DFT results

1. SrNiF₆ (No. 166), pressurized to 4 GPa: r2SCAN meta-GGA computed bandgap energy 2.08 eV
2. Ti2MoAlN2 (Imm2): DFT-LDA computed bandgap energy 0.00 eV
3. KLi₂PS₄ (No. 121): optB86b-vdW (remark: doubtful: it includes the strain energy of another functional's geometry) heat of formation -1.11 eV per atom
4. W₅Nb₄ (No. 12): DFT (PBEsol) bulk modulus 256 GPa